Relaxed structures from a DFT study of Mn on Ti's site in SrTiO3 (I4/mcm)

They can include metastable forms and reference structures, such as a clean host or a free molecule. Learned potentials proposed many of the starting structures, and made any amorphous part.

A periodic cell (1 Mn, 78 O, 26 Sr and 25 Ti atoms, charge -2, net moment 5 μB), relaxed in HSE06:
130
Lattice="11.0356 -5.5178 0 8.2767 8.2767 3.913 -2.7588 2.759 11.7386" pbc="T T T"
Mn 11.035 -5.511 0.011
O 8.374 -2.762 1.93
O 5.394 -0.022 1.932
O 10.936 -0.038 1.919
O 2.899 2.797 1.945
Sr 11.046 -2.746 1.962
Sr 2.756 0.018 1.972
Sr 8.287 0.018 1.981
Sr 5.525 2.781 1.976
O 6.966 -1.326 3.809
O 12.492 -1.334 3.821
O 1.298 1.432 3.826
O 6.801 1.423 3.812
O 12.309 1.431 3.79
O 6.989 4.175 3.829
O 12.518 4.164 3.809
O 6.707 6.904 3.771
Ti 11.032 5.568 3.928
O 9.567 -4.238 4.023
Ti 8.274 -2.714 3.958
O 4.218 -1.501 3.969
O 9.734 -1.498 3.955
Ti 5.523 0.052 3.954
Ti 11.035 0.052 3.954
O 9.555 1.235 3.951
O 15.048 1.227 3.966
O 4.04 1.251 3.956
Ti 2.771 2.811 3.958
Ti 8.29 2.811 3.954
Ti 13.797 2.802 3.951
O 4.216 3.991 4.007
O 9.758 3.967 3.975
O 15.242 4.025 3.967
Ti 5.512 5.574 3.957
O 9.607 6.667 4.003
O 8.138 -2.769 5.814
O 5.613 -0.015 5.833
O 11.153 -0.002 5.823
O 2.639 2.724 5.849
O 8.172 2.715 5.841
O 13.69 2.714 5.833
Sr 11.036 -2.725 5.879
Sr 2.755 0.034 5.891
Sr 8.268 0.029 5.898
Sr 13.794 0.03 5.907
Sr 5.528 2.794 5.904
Sr 11.049 2.79 5.903
Sr 16.559 2.792 5.893
O 5.629 5.501 5.864
O 11.175 5.46 5.866
Sr 13.805 5.548 5.885
Sr 8.277 5.562 5.902
O 8.115 8.22 5.997
O 9.597 -1.313 7.665
O 4.204 1.433 7.71
O 9.734 1.428 7.729
O 15.259 1.418 7.734
O 4.058 4.177 7.727
O 9.575 4.177 7.725
O 15.097 4.18 7.692
Ti 11.049 5.569 7.848
O 9.75 6.928 7.758
Ti 8.271 8.337 7.809
Ti 8.261 -2.728 7.867
O 6.818 -1.459 7.874
Ti 5.514 0.049 7.873
Ti 11.022 0.031 7.866
O 1.454 1.28 7.908
O 6.964 1.278 7.876
O 12.497 1.275 7.869
Ti 2.766 2.81 7.864
Ti 8.281 2.809 7.868
Ti 13.79 2.801 7.873
O 1.306 4.038 7.862
O 6.824 4.027 7.87
O 12.348 4.015 7.89
Ti 5.529 5.573 7.875
O 6.961 6.771 7.959
O 8.446 -2.759 9.654
O 5.368 0.016 9.735
O 10.938 -0.02 9.732
O 8.378 2.739 9.747
O 13.929 2.75 9.74
Sr 2.752 0.034 9.812
Sr 8.287 0.017 9.81
Sr 0.007 2.79 9.808
O 2.858 2.757 9.751
Sr 5.518 2.795 9.815
Sr 11.032 2.78 9.818
O 5.393 5.463 9.768
O 10.947 5.473 9.76
Sr 13.788 5.544 9.815
Sr 2.756 5.552 9.815
Sr 8.301 5.56 9.817
O 8.413 8.234 9.81
Sr 5.517 8.306 9.82
O 6.908 -1.196 11.6
O 1.288 1.446 11.645
O 6.79 1.492 11.637
O 12.374 1.469 11.592
O 1.504 4.235 11.647
O 6.998 4.214 11.647
O 12.513 4.196 11.647
O 12.343 6.947 11.633
O 6.986 9.702 11.606
O 6.822 6.943 11.652
Ti 8.284 8.337 11.73
O 9.859 -1.41 11.83
Ti 5.566 0.015 11.778
Ti 11.028 -0.019 11.793
O 4.017 1.3 11.784
O 9.587 1.306 11.775
Ti 2.793 2.781 11.787
Ti 8.283 2.792 11.782
Ti 13.76 2.772 11.787
O 4.232 4.028 11.812
O 9.736 4.044 11.789
O 15.257 4.048 11.793
Ti 5.53 5.561 11.78
Ti 11.038 5.562 11.775
O 4.085 6.8 11.787
O 9.604 6.789 11.805
O 13.664 2.688 13.661
Sr 11.025 2.779 13.712
O 5.62 5.494 13.673
O 11.164 5.482 13.662
Sr 8.28 5.562 13.707
Sr 13.798 5.554 13.716
O 8.174 8.237 13.678
Sr 5.518 8.323 13.72

A periodic cell (1 Mn, 78 O, 26 Sr and 25 Ti atoms, charge -1, net moment 4 μB), relaxed in HSE06:
130
Lattice="11.0356 -5.5178 0 8.2767 8.2767 3.913 -2.7588 2.759 11.7386" pbc="T T T"
Mn 11.019 -5.504 0.012
Sr 11.035 -2.759 1.941
Sr 2.741 0.018 1.925
Sr 8.284 0.005 1.944
Sr 5.514 2.781 1.936
O 8.224 -2.869 1.986
O 5.464 0.127 2.003
O 10.993 0.121 2.003
O 2.679 2.659 2.016
Ti 8.311 -2.742 3.938
O 6.784 -1.4 3.857
O 12.313 -1.405 3.89
O 4.03 -1.326 3.872
O 9.557 -1.323 3.855
Ti 5.543 0.021 3.883
Ti 11.061 0.02 3.878
Ti 2.78 2.772 3.886
Ti 8.296 2.779 3.878
Ti 13.805 2.791 3.876
O 6.801 4.118 3.892
O 12.323 4.111 3.883
O 4.045 4.199 3.87
O 9.56 4.181 3.873
O 15.082 4.182 3.869
Ti 5.543 5.559 3.877
Ti 11.028 5.577 3.882
O 6.877 1.349 4.046
O 12.401 1.346 4.028
O 4.121 1.448 4.021
O 9.637 1.435 4.024
O 15.17 1.435 4.03
O 6.903 6.88 4.03
O 9.652 6.946 4.017
O 9.642 -4.077 4.064
O 1.378 1.355 4.099
Sr 13.807 0.028 5.846
Sr 5.526 2.781 5.849
Sr 11.044 2.782 5.841
Sr 8.284 5.555 5.848
Sr 11.041 -2.734 5.876
O 8.202 -2.624 5.851
O 5.433 -0.082 5.909
O 10.979 -0.083 5.907
Sr 2.775 0.017 5.862
Sr 8.285 0.008 5.863
Sr 16.572 2.781 5.863
O 2.732 2.898 5.929
O 8.232 2.883 5.923
O 13.745 2.866 5.913
O 5.468 5.433 5.925
O 10.965 5.42 5.923
Sr 13.811 5.532 5.853
O 8.237 8.41 6.03
Ti 8.301 -2.752 7.848
Ti 5.547 0.02 7.802
Ti 11.056 0.015 7.786
O 9.544 1.345 7.801
O 15.064 1.341 7.8
O 1.279 1.431 7.789
O 4.027 1.352 7.81
O 6.784 1.441 7.782
O 12.3 1.434 7.776
Ti 2.787 2.783 7.801
Ti 8.303 2.779 7.794
Ti 13.814 2.777 7.791
Ti 5.544 5.538 7.801
Ti 11.057 5.542 7.793
O 6.786 6.946 7.823
O 9.563 6.85 7.829
Ti 8.308 8.299 7.824
O 9.65 -1.409 7.896
O 6.872 -1.308 7.884
O 15.152 4.093 7.932
O 1.362 4.199 7.937
O 6.882 4.197 7.946
O 12.401 4.195 7.936
O 4.126 4.103 7.967
O 9.642 4.096 7.96
O 8.193 -2.874 9.663
Sr 2.77 0.022 9.777
Sr 8.279 -0.015 9.783
O 5.483 0.107 9.825
O 10.984 0.112 9.825
O 13.708 2.637 9.82
O 2.685 2.67 9.838
O 8.208 2.66 9.834
Sr -0.026 2.787 9.791
Sr 5.529 2.766 9.775
Sr 11.043 2.768 9.767
Sr 2.757 5.527 9.774
Sr 8.287 5.528 9.771
Sr 13.811 5.542 9.765
O 5.468 5.634 9.844
O 10.999 5.627 9.84
Sr 5.519 8.298 9.777
O 8.225 8.145 9.862
O 15.057 4.171 11.626
O 6.807 9.615 11.648
O 6.823 -1.409 11.696
O 9.567 -1.342 11.684
Ti 5.558 0.003 11.738
Ti 11.026 -0.012 11.705
Ti 2.784 2.775 11.712
Ti 8.3 2.774 11.707
Ti 13.805 2.77 11.693
O 1.281 4.111 11.715
O 6.794 4.109 11.718
O 12.312 4.1 11.718
O 4.038 4.183 11.706
O 9.554 4.184 11.7
Ti 5.541 5.541 11.713
Ti 11.062 5.541 11.71
Ti 8.301 8.299 11.709
O 4.122 1.43 11.844
O 1.367 1.344 11.873
O 6.878 1.349 11.864
O 12.383 1.338 11.869
O 9.63 1.429 11.851
O 4.113 6.946 11.854
O 6.874 6.86 11.888
O 9.646 6.943 11.87
O 12.398 6.86 11.866
Sr 11.045 2.768 13.673
O 13.765 2.888 13.743
O 10.98 5.413 13.746
Sr 8.287 5.543 13.686
Sr 13.819 5.542 13.682
Sr 5.519 8.315 13.691
O 8.228 8.404 13.745
O 5.443 5.417 13.751

A periodic cell (1 Mn, 78 O, 26 Sr and 25 Ti atoms, net moment 3 μB), relaxed in HSE06:
130
Lattice="11.0356 -5.5178 0 8.2767 8.2767 3.913 -2.7588 2.759 11.7386" pbc="T T T"
Sr 11.062 -2.785 1.9
Sr 2.752 -0.002 1.894
Sr 8.305 -0.002 1.917
Sr 5.544 2.757 1.918
O 8.258 -2.714 1.993
O 5.477 -0.079 1.993
O 10.991 -0.078 1.996
O 2.717 2.806 1.992
O 9.573 -4.187 3.9
Ti 8.322 -2.759 3.86
Ti 5.559 -0.003 3.855
Ti 11.082 -0.008 3.859
O 4.057 1.337 3.903
O 9.577 1.342 3.898
O 15.105 1.347 3.9
O 1.293 1.413 3.89
O 6.813 1.412 3.89
O 12.338 1.409 3.895
Ti 2.804 2.756 3.862
Ti 8.322 2.757 3.861
Ti 13.841 2.757 3.861
Ti 5.571 5.518 3.866
Ti 11.071 5.526 3.867
O 6.856 6.943 3.895
O 9.558 6.894 3.902
O 4.137 -1.43 4.001
O 9.653 -1.429 4.001
O 6.899 -1.346 3.982
O 12.418 -1.342 3.99
O 4.142 4.098 3.982
O 9.644 4.102 3.997
O 15.172 4.09 4.001
O 6.893 4.179 3.99
O 12.401 4.183 3.979
Sr 11.062 -2.761 5.839
Sr 2.788 -0.003 5.834
Sr 8.306 -0.004 5.837
Sr 13.824 -0.001 5.834
Sr 5.547 2.757 5.834
Sr 11.062 2.757 5.833
Sr 16.593 2.757 5.828
Sr 8.308 5.535 5.822
Sr 13.819 5.515 5.831
O 8.237 -2.829 5.923
O 5.494 0.055 5.909
O 11 0.057 5.909
O 2.719 2.688 5.903
O 8.231 2.68 5.907
O 13.748 2.692 5.906
O 5.482 5.581 5.9
O 11.003 5.579 5.903
O 8.241 8.221 5.862
Ti 8.319 -2.757 7.788
O 6.814 -1.432 7.828
O 9.569 -1.349 7.82
Ti 5.566 0.004 7.777
Ti 11.082 -0.003 7.779
Ti 2.799 2.761 7.778
Ti 8.326 2.754 7.776
Ti 13.842 2.756 7.775
O 1.294 4.09 7.814
O 6.807 4.092 7.811
O 12.327 4.094 7.813
O 4.05 4.173 7.805
O 9.568 4.173 7.804
O 15.089 4.173 7.815
Ti 5.566 5.514 7.776
Ti 11.083 5.515 7.776
Ti 8.322 8.278 7.772
O 1.377 1.325 7.898
O 6.894 1.326 7.915
O 12.414 1.328 7.908
O 4.137 1.414 7.899
O 9.656 1.418 7.902
O 15.171 1.419 7.899
O 6.898 6.851 7.886
O 9.65 6.94 7.881
Sr 2.783 0.002 9.75
Sr 2.783 5.517 9.75
Sr 8.306 5.521 9.746
Sr 5.549 8.277 9.749
O 5.471 -0.081 9.822
O 10.995 -0.072 9.82
Sr 8.305 -0.043 9.778
Sr -0.028 2.757 9.787
O 2.731 2.811 9.819
Sr 5.547 2.758 9.751
O 8.244 2.826 9.821
Sr 11.063 2.754 9.75
O 13.756 2.817 9.822
O 5.479 5.449 9.815
O 10.983 5.447 9.818
Sr 13.825 5.519 9.751
O 8.246 8.33 9.803
O 8.253 -2.717 9.865
Ti 5.56 -0.004 11.684
Ti 11.066 -0.005 11.689
O 4.073 1.327 11.728
O 9.575 1.33 11.727
O 1.303 1.404 11.719
O 6.822 1.392 11.72
O 12.324 1.393 11.727
Mn -2.753 2.756 11.725
Ti 2.797 2.763 11.685
Ti 8.322 2.762 11.687
Ti 13.843 2.761 11.691
Ti 5.563 5.526 11.691
Ti 11.084 5.52 11.691
O 4.048 6.847 11.722
O 6.812 6.926 11.715
O 9.568 6.851 11.728
O 12.328 6.927 11.715
Ti 8.322 8.282 11.692
O 9.62 -1.458 11.802
O 6.92 -1.38 11.793
O 4.13 4.087 11.819
O 9.651 4.085 11.828
O 15.17 4.085 11.822
O 1.37 4.16 11.813
O 6.888 4.166 11.816
O 12.407 4.168 11.812
O 6.894 9.687 11.806
O 13.759 2.695 13.735
Sr 11.065 2.756 13.66
Sr 8.304 5.52 13.662
Sr 13.851 5.515 13.68
O 5.483 5.58 13.731
O 11.001 5.581 13.733
O 8.225 8.211 13.728
Sr 5.55 8.316 13.689

A periodic cell (1 Mn, 78 O, 26 Sr and 25 Ti atoms, net moment 3 μB), relaxed in HSE06:
130
Lattice="11.0356 -5.5178 0 8.2767 8.2767 3.913 -2.7588 2.759 11.7386" pbc="T T T"
Sr 11.039 -2.788 1.926
Sr 2.726 -0.006 1.916
Sr 8.277 -0.005 1.938
Sr 5.519 2.755 1.941
O 8.209 -2.843 2.016
O 5.469 0.053 2.015
O 10.976 0.063 2.018
O 2.694 2.681 2.015
Ti 8.294 -2.763 3.879
O 6.792 -1.428 3.926
O 9.548 -1.353 3.92
O 12.314 -1.422 3.919
O 4.027 -1.349 3.91
Ti 5.533 -0.003 3.879
Ti 11.056 -0.007 3.881
Ti 2.779 2.754 3.883
Ti 8.297 2.753 3.883
Ti 13.814 2.752 3.883
Mn 19.293 2.753 3.921
O 6.797 4.108 3.918
O 12.307 4.111 3.919
O 4.042 4.172 3.915
O 9.551 4.167 3.912
O 15.082 4.154 3.915
Ti 5.541 5.519 3.884
Ti 11.043 5.522 3.886
O 9.63 -4.108 3.993
O 1.348 1.328 3.999
O 6.864 1.334 4.021
O 12.385 1.334 4.023
O 4.112 1.415 4.012
O 9.626 1.413 4.014
O 15.147 1.414 4.011
O 6.892 6.879 3.997
O 9.595 6.954 3.993
Sr 16.566 2.753 5.848
Sr 8.28 5.532 5.841
Sr 11.034 -2.764 5.856
O 8.227 -2.71 5.944
O 5.445 -0.083 5.93
O 10.969 -0.08 5.931
Sr 2.76 -0.002 5.855
Sr 8.279 -0.005 5.858
Sr 13.797 -0.005 5.857
O 2.696 2.813 5.925
Sr 5.523 2.757 5.856
O 8.217 2.823 5.929
Sr 11.038 2.755 5.856
O 13.733 2.824 5.928
O 10.955 5.447 5.924
O 5.461 5.453 5.921
Sr 13.793 5.516 5.851
O 8.224 8.322 5.884
Ti 8.295 -2.756 7.81
Ti 5.537 0.001 7.795
Ti 11.054 -0.007 7.799
O 4.027 1.328 7.838
O 9.545 1.331 7.831
O 15.062 1.333 7.829
O 1.268 1.406 7.822
O 6.782 1.409 7.821
O 12.304 1.41 7.834
Ti 2.772 2.758 7.8
Ti 8.301 2.752 7.798
Ti 13.817 2.754 7.796
Ti 5.541 5.513 7.799
Ti 11.056 5.514 7.798
O 6.788 6.932 7.82
O 9.541 6.853 7.829
Ti 8.295 8.271 7.793
O 6.87 -1.352 7.923
O 9.628 -1.432 7.932
O 4.109 4.086 7.921
O 9.627 4.086 7.938
O 15.146 4.088 7.938
O 1.353 4.172 7.924
O 6.866 4.174 7.927
O 12.385 4.176 7.919
Sr 2.758 -0.005 9.773
O 5.472 0.049 9.845
Sr 8.28 -0.046 9.8
O 10.969 0.05 9.844
O 2.693 2.678 9.84
O 8.204 2.674 9.842
O 13.728 2.685 9.845
Sr -0.054 2.756 9.809
Sr 5.52 2.756 9.77
Sr 11.037 2.752 9.771
Sr 2.757 5.513 9.772
Sr 8.282 5.515 9.771
Sr 13.799 5.513 9.772
O 5.454 5.582 9.838
O 10.978 5.582 9.84
O 8.208 8.208 9.825
Sr 5.523 8.277 9.772
O 8.218 -2.825 9.887
O 6.833 -1.444 11.748
O 9.532 -1.397 11.743
Ti 5.538 -0.002 11.71
Ti 11.043 -0.008 11.713
Ti 2.77 2.76 11.704
Ti 8.292 2.757 11.706
Ti 13.815 2.759 11.713
O 1.278 4.088 11.749
O 6.789 4.09 11.742
O 12.303 4.086 11.744
O 4.033 4.157 11.737
O 9.549 4.157 11.737
Ti 5.538 5.523 11.713
Ti 11.061 5.518 11.712
Ti 8.295 8.281 11.714
O 1.342 1.334 11.845
O 12.373 1.316 11.839
O 4.115 1.393 11.829
O 9.618 1.394 11.84
O 15.065 4.164 11.755
O 6.866 6.846 11.836
O 4.101 6.923 11.84
O 9.622 6.928 11.829
O 6.787 9.606 11.755
O 6.864 1.324 11.852
O 12.386 6.842 11.851
Sr 11.036 2.752 13.679
Sr 8.278 5.519 13.681
Sr 13.827 5.518 13.702
Sr 5.522 8.312 13.709
O 8.219 8.334 13.749
O 13.729 2.818 13.755
O 5.45 5.434 13.753
O 10.958 5.441 13.755

The perfect supercell (42 O, 14 Sr and 14 Ti atoms), relaxed in HSE06:
70
Lattice="2.7589 8.2767 3.9129 -8.2767 2.7589 3.9128 0.0001 -5.5178 7.8257" pbc="T T T"
Ti 0 0 0
O 0.01 -0.018 1.956
Sr 0 2.759 1.956
O -1.318 -1.441 3.918
Ti 0 0 3.913
O -1.441 1.318 3.893
O -4.2 1.441 3.908
Ti -2.759 2.759 3.913
O -1.318 4.077 3.918
O -4.077 4.2 3.932
O 1.441 4.2 3.932
Ti 0 5.518 3.913
O 1.318 6.958 3.908
Sr 0 -2.759 5.87
O -5.528 0.018 5.869
Sr -2.759 0 5.869
O -0.01 0.018 5.869
O -2.749 2.741 5.869
Sr -5.518 2.759 5.87
Sr 0 2.759 5.87
O -5.528 5.535 5.869
Sr -2.759 5.518 5.869
O -0.01 5.535 5.869
O -2.749 8.259 5.869
Sr 0 8.277 5.87
O -1.318 -4.077 7.845
Ti -2.759 -2.759 7.826
O -4.2 -1.441 7.806
O -1.441 -1.318 7.821
Ti -5.518 0 7.826
Ti 0 0 7.826
O -4.077 1.318 7.831
O 1.441 1.318 7.831
O -6.836 1.441 7.845
O -1.318 1.441 7.845
Ti -2.759 2.759 7.826
O -4.2 4.077 7.806
O 1.318 4.077 7.806
O -6.958 4.2 7.821
O -1.441 4.2 7.821
Ti -5.518 5.518 7.826
Ti 0 5.518 7.826
O -4.077 6.836 7.831
O -1.318 6.959 7.845
Ti -2.759 8.277 7.826
O -4.2 9.595 7.806
Sr -5.518 -2.759 9.782
O -2.769 -2.741 9.782
O -5.507 -0.017 9.782
Sr -2.759 0 9.783
O 0.01 -0.017 9.782
Sr -5.518 2.759 9.782
O -2.769 2.777 9.782
Sr 0 2.759 9.782
O -5.507 5.5 9.782
Sr -2.759 5.518 9.783
O 0.01 5.5 9.782
Sr -5.518 8.277 9.782
O -6.836 -1.44 11.744
Ti -5.518 0 11.739
O -6.959 1.318 11.719
O -1.441 1.318 11.719
O -4.2 1.441 11.733
Ti -2.759 2.759 11.739
O -1.318 4.077 11.744
Ti -5.518 5.518 11.739
O -4.2 6.958 11.734
O -4.077 4.2 11.758
Sr -5.518 2.759 13.695
O -5.528 5.535 13.695

The perfect supercell (162 O, 54 Sr and 54 Ti atoms), relaxed in HSE06:
270
Lattice="16.5534 0 0.0001 -8.2767 -13.7946 -3.913 8.2766 8.2766 -11.7385" pbc="T T T"
O -0.002 -5.518 -13.695
Sr 2.759 -5.518 -13.695
O 5.516 -5.518 -13.695
Sr 8.277 -5.518 -13.695
O 11.034 -5.518 -13.695
Sr 13.794 -5.518 -13.695
O 2.761 -2.758 -13.695
Sr 5.518 -2.759 -13.695
O 8.278 -2.758 -13.695
Sr 11.035 -2.759 -13.695
O 13.796 -2.758 -13.695
Sr 16.553 -2.759 -13.695
O 5.516 -0.001 -13.695
Sr 8.277 0 -13.695
O 11.034 -0.001 -13.695
Sr 13.795 0 -13.695
O 16.552 -0.001 -13.695
Sr 19.312 0 -13.695
O -1.322 -6.955 -11.737
O 4.196 -6.955 -11.737
O 9.714 -6.955 -11.737
O 1.437 -6.84 -11.739
O 6.955 -6.84 -11.739
O 12.473 -6.84 -11.739
Ti 0 -5.518 -11.739
Ti 5.518 -5.518 -11.739
Ti 11.036 -5.518 -11.739
O 4.081 -4.196 -11.738
O 9.599 -4.196 -11.738
O 15.116 -4.196 -11.738
O 1.322 -4.081 -11.74
O 6.84 -4.081 -11.74
O 12.358 -4.081 -11.74
Ti 2.759 -2.759 -11.739
Ti 8.277 -2.759 -11.739
Ti 13.794 -2.759 -11.739
O 4.196 -1.437 -11.737
O 9.713 -1.437 -11.737
O 15.231 -1.437 -11.737
O 6.955 -1.322 -11.739
O 12.472 -1.322 -11.739
O 17.99 -1.322 -11.739
Ti 5.518 0 -11.739
Ti 11.036 0 -11.739
Ti 16.553 0 -11.739
O 4.081 1.322 -11.738
O 9.599 1.322 -11.738
O 15.117 1.322 -11.738
O 6.84 1.437 -11.74
O 12.358 1.437 -11.74
O 17.876 1.437 -11.74
Ti 8.277 2.759 -11.739
Ti 13.794 2.759 -11.739
Ti 19.312 2.759 -11.738
O 9.713 4.081 -11.737
O 15.231 4.081 -11.737
O 20.749 4.081 -11.737
O 6.954 4.195 -11.739
O 12.472 4.195 -11.739
O 17.99 4.195 -11.739
Ti 11.036 5.518 -11.739
Ti 16.553 5.518 -11.738
Ti 22.071 5.518 -11.738
O 9.599 6.84 -11.738
O 15.117 6.84 -11.738
O 20.635 6.84 -11.738
O 12.358 6.954 -11.74
O 17.876 6.954 -11.74
O 23.393 6.954 -11.74
O -2.761 -8.277 -9.782
Sr 0 -8.277 -9.782
O 2.757 -8.277 -9.782
Sr 5.518 -8.277 -9.782
O 8.275 -8.277 -9.782
Sr 11.036 -8.277 -9.782
O 0.002 -5.517 -9.782
Sr 2.759 -5.518 -9.782
O 5.519 -5.517 -9.782
Sr 8.277 -5.518 -9.782
O 11.037 -5.517 -9.782
Sr 13.794 -5.518 -9.782
O 2.757 -2.76 -9.782
Sr 5.518 -2.759 -9.782
O 8.275 -2.76 -9.782
Sr 11.036 -2.759 -9.782
O 13.793 -2.759 -9.782
Sr 16.553 -2.759 -9.782
Sr 2.759 0 -9.782
O 5.52 0 -9.782
Sr 8.277 0 -9.782
O 11.037 0 -9.782
Sr 13.794 0 -9.782
O 16.555 0 -9.782
Sr 5.518 2.759 -9.782
O 8.275 2.758 -9.782
Sr 11.036 2.759 -9.782
O 13.793 2.758 -9.782
Sr 16.553 2.759 -9.782
O 19.311 2.758 -9.782
Sr 8.277 5.518 -9.782
O 11.037 5.518 -9.782
Sr 13.794 5.518 -9.782
O 16.555 5.518 -9.782
Sr 19.312 5.518 -9.782
O 22.073 5.518 -9.782
O -4.081 -9.714 -7.824
O 1.437 -9.714 -7.824
O 6.955 -9.714 -7.824
O -1.322 -9.599 -7.827
O 4.196 -9.599 -7.827
O 9.714 -9.599 -7.827
Ti -2.759 -8.277 -7.826
Ti 2.759 -8.277 -7.826
Ti 8.277 -8.277 -7.826
O 1.322 -6.955 -7.825
O 6.839 -6.955 -7.825
O 12.357 -6.955 -7.825
O -1.437 -6.84 -7.827
O 4.081 -6.84 -7.827
O 9.598 -6.84 -7.827
Ti 0 -5.518 -7.826
Ti 5.518 -5.518 -7.826
Ti 11.036 -5.518 -7.826
O 1.437 -4.196 -7.824
O 6.955 -4.196 -7.824
O 12.473 -4.196 -7.824
O 4.196 -4.081 -7.827
O 9.714 -4.081 -7.826
O 15.232 -4.081 -7.826
Ti 2.759 -2.759 -7.826
Ti 8.277 -2.759 -7.826
Ti 13.794 -2.759 -7.826
O 1.322 -1.437 -7.825
O 6.839 -1.437 -7.825
O 12.357 -1.437 -7.825
O 4.081 -1.322 -7.827
O 9.598 -1.322 -7.827
O 15.116 -1.322 -7.827
Ti 5.518 0 -7.826
Ti 11.036 0 -7.826
Ti 16.553 0 -7.826
O 6.955 1.322 -7.824
O 12.473 1.322 -7.824
O 17.991 1.322 -7.824
O 4.196 1.437 -7.827
O 9.714 1.437 -7.826
O 15.232 1.437 -7.826
Ti 8.277 2.759 -7.826
Ti 13.794 2.759 -7.826
Ti 19.312 2.759 -7.826
O 6.84 4.081 -7.825
O 12.357 4.081 -7.825
O 17.875 4.081 -7.825
O 9.598 4.196 -7.827
O 15.116 4.196 -7.827
O 20.634 4.196 -7.827
Ti 5.518 5.518 -7.826
Ti 11.036 5.518 -7.826
Ti 16.553 5.518 -7.826
O -5.52 -11.036 -5.869
Sr -2.759 -11.036 -5.869
O -0.002 -11.036 -5.869
Sr 2.759 -11.036 -5.869
O 5.516 -11.036 -5.869
Sr 8.277 -11.036 -5.869
O -2.757 -8.276 -5.869
Sr 0 -8.277 -5.869
O 2.761 -8.276 -5.869
Sr 5.518 -8.277 -5.869
O 8.278 -8.276 -5.869
Sr 11.036 -8.277 -5.869
O -0.002 -5.518 -5.869
Sr 2.759 -5.518 -5.869
O 5.516 -5.518 -5.869
Sr 8.277 -5.518 -5.869
O 11.034 -5.518 -5.869
Sr 13.795 -5.518 -5.869
Sr 0 -2.759 -5.869
O 2.761 -2.758 -5.869
Sr 5.518 -2.759 -5.869
O 8.278 -2.758 -5.869
Sr 11.036 -2.759 -5.869
O 13.796 -2.758 -5.869
Sr 2.759 0 -5.869
O 5.516 -0.001 -5.869
Sr 8.277 0 -5.869
O 11.034 -0.001 -5.869
Sr 13.795 0 -5.869
O 16.552 -0.001 -5.869
Sr 5.518 2.759 -5.869
O 8.278 2.759 -5.869
Sr 11.036 2.759 -5.869
O 13.796 2.759 -5.869
Sr 16.553 2.759 -5.869
O 19.314 2.759 -5.869
O -6.84 -12.472 -3.911
O -1.322 -12.472 -3.911
O 4.196 -12.472 -3.911
O -4.081 -12.358 -3.914
O 1.437 -12.358 -3.914
O 6.954 -12.358 -3.914
Ti -5.518 -11.036 -3.913
Ti 0 -11.036 -3.913
Ti 5.518 -11.036 -3.913
O -1.437 -9.713 -3.912
O 4.081 -9.713 -3.912
O 9.599 -9.713 -3.912
O -4.196 -9.599 -3.915
O 1.322 -9.599 -3.915
O 6.84 -9.599 -3.914
Ti -2.759 -8.277 -3.913
Ti 2.759 -8.277 -3.913
Ti 8.277 -8.277 -3.913
O -1.322 -6.955 -3.911
O 4.196 -6.955 -3.911
O 9.713 -6.955 -3.911
O 1.437 -6.84 -3.914
O 6.955 -6.84 -3.914
O 12.472 -6.84 -3.914
Ti 0 -5.518 -3.913
Ti 5.518 -5.518 -3.913
Ti 11.036 -5.518 -3.913
O -1.437 -4.196 -3.912
O 4.081 -4.196 -3.912
O 9.599 -4.196 -3.912
O 1.322 -4.081 -3.914
O 6.84 -4.081 -3.914
O 12.358 -4.081 -3.914
Ti 2.759 -2.759 -3.913
Ti 8.277 -2.759 -3.913
Ti 13.795 -2.759 -3.913
O 4.196 -1.437 -3.911
O 9.714 -1.437 -3.911
O 15.231 -1.437 -3.911
O 1.437 -1.322 -3.914
O 6.955 -1.322 -3.914
O 12.473 -1.322 -3.914
Ti 5.518 0 -3.913
Ti 11.036 0 -3.913
Ti 16.553 0 -3.913
O 4.081 1.322 -3.912
O 9.599 1.322 -3.912
O 15.116 1.322 -3.912
O 6.84 1.437 -3.914
O 12.357 1.437 -3.914
O 17.875 1.437 -3.914
Ti 2.759 2.759 -3.913
Ti 8.277 2.759 -3.913
Ti 13.795 2.759 -3.913
Sr -2.759 -5.518 -1.956
O 0.002 -5.517 -1.956
Sr 2.759 -5.518 -1.956
O 5.52 -5.517 -1.956
Sr 8.277 -5.518 -1.956
O 11.037 -5.517 -1.956
Sr 0 -2.759 -1.956
O 2.757 -2.759 -1.956
Sr 5.518 -2.759 -1.956
O 8.275 -2.759 -1.956
Sr 11.036 -2.759 -1.956
O 13.793 -2.759 -1.956
Sr 2.759 0 -1.956
O 5.52 0.001 -1.956
Sr 8.277 0 -1.956
O 11.037 0.001 -1.956
Sr 13.794 0 -1.956
O 16.555 0.001 -1.956
Ti 0 0 0
Ti 5.518 0 0
Ti 11.036 0 0
